Calculated properties

Task: estimate the DD-r2SCAN result for hafnium replacing aluminum complexed with scandium replacing aluminum in AlN (most favourable atomic arrangement for each defect charge) (remark: its two charges lie on unlike sites or axes; not checked against measurements).
Answer: ε(0/-) − Ev 5.73 eV, pressure derivative of the (0/-1) level position above the valence-band maximum 3 meV/GPa and pressure coefficient of the depth of the (0/-1) charge transition level below the conduction band edge 41 meV/GPa

Task: estimate the transition-state theory with Eckart tunneling on r2SCAN-D4//ωB97X-D3(BJ) result for the gas-phase oxidative addition Rh(Me-amd)(CO)2 + PH3 → RhH(Me-amd)(PH2)(CO)2 (Me-amd: N,N'-dimethylacetamidinate) (remark: the same calculation in ωB97M-V missed its lab check on rates; may be far slower at low pressure).
Answer: log10 k at 100 °C (high-pressure limit, k in cm³ molecule⁻¹ s⁻¹) -20.7, log10 k at 200 °C (high-pressure limit, k in cm³ molecule⁻¹ s⁻¹) -19.2, log10 k at 300 °C (high-pressure limit, k in cm³ molecule⁻¹ s⁻¹) -18.2 and log10 k at 400 °C (high-pressure limit, k in cm³ molecule⁻¹ s⁻¹) -17.5

Task: estimate the r2SCAN+rVV10 result for the reaction Ge-Se + HBr → Ge-Br + H-Se of one molecule with one Ge-Se bond in glassy GeSe2 (post-reaction structure for one scissile bond (2.5 Å, chosen for a low TS), attacked Ge center bound to 3 Se, leaving-group Se to 2 Ge at 93° to the scissile bond) (remark: a learned potential made the glass).
Answer: leaving-group distance d(Ge–Se_lg) at the attacked Ge 3.46 Å, distance of the molecule's bromine atom from the attacked germanium atom 2.49 Å, separation between the incoming molecule's Br and the transferred H 2.30 Å and d(Se_leaving–H_transferred) 1.50 Å

Q: What does rev-vdW-DF2 with spin-orbit coupling give for a 6-layer stack of WSe2 in AbA BcB AbA BcB CaC AbA stacking (atomic planes listed from the bottom, A/B/C for anions and a/b/c for cations) (remark: not checked against measurements)?
A: The layer 6 contribution to the VBM (layers counted from the bottom) is 99 %, the conduction-band minimum (CBM) located 0.56 of the way from Γ to K, measured from the upper-surface vacuum level is -4.254 eV, the CBM weight on layer 1 from the bottom is 10 %, the CBM weight on layer 2 from the bottom is 21 %, the CBM weight on layer 3 from the bottom is 38 % and the CBM weight on layer 4 from the bottom is 22 %.

Q: What does HSE06 give for C on O's site next to Ga on Zr's site in monoclinic ZrO2 [P21/c] (charge +2, spin 1/2, on the O site with 3 Zr at a mean 2.09 Å, about C1 symmetry, nucleus: O with 1 C at 1.34 Å and 2 Zr at 2.18 to 2.22 Å, 1.34 Å from the atom with the most spin)?
A: The p-projected spin magnetization within the atom's PAW sphere is 0.054 electrons.

Q: What does HSE06 give for strontium replacing hafnium complexed with interstitial lithium in baddeleyite-type HfO2 (charge 0, spin 1/2, about C1 symmetry, nucleus: Li with 4 O at 1.83 to 2.01 Å and 3 Hf at 2.57 to 2.76 Å, part of the defect, 2.79 Å from the atom with the most spin) (remark: this charge is never the stable one)?
A: The smallest-magnitude principal component of the ⁷Li HFC tensor is 1.41 MHz, the intermediate-magnitude principal value of the ⁷Li hyperfine tensor is -2.90 MHz and the ⁷Li principal hyperfine coupling constant of largest magnitude is -4.11 MHz.

Task: estimate the PBEsol result for Y,Ta co-doped antipolar orthorhombic Pbca HfO2 with 6.25% Y and 6.25% Ta on the cation sites (epitaxially strained to the (001) plane of the polar phase at -2% biaxial strain, in its own lowest-energy orientation, single Hf28Y2Ta2O64 SQS) (remark: not checked against measurements).
Answer: pseudocubic lattice parameter, shortest axis 4.929 Å, intermediate pseudocubic lattice constant 5.130 Å and longest pseudocubic axis 5.229 Å

Task: estimate the BEEF-vdW + harmonic transition-state theory on rescaled rev-vdW-DF2 geometries and vibrations result for near-surface outward diffusion of atomic C in the Al-terminated Al3Ti(110) slab (initial state: most stable subsurface site down to 2.15 Å, final state: most stable surface site, 1.4 C atoms nm⁻²) (remark: not checked against measurements).
Answer: log₁₀(k/s⁻¹) at 200 °C -2.6, log₁₀(k/s⁻¹) at 300 °C 0.2 and log₁₀(k/s⁻¹) at 400 °C 2.1